Computed values

[MS0] OsK₂O₂BrCl₃ (Fmm2) (remark: doubtful): effective mass of electrons = 5.79 m_e
[r2SCAN] SnZn₂Cs₂Te₄ (C2/m), on the lattice of Cs2Cd2SnTe4 (remark: doubtful): relative permittivity εr (electronic contribution, averaged over directions) = 7.139, n∞ (orientational average) = 2.672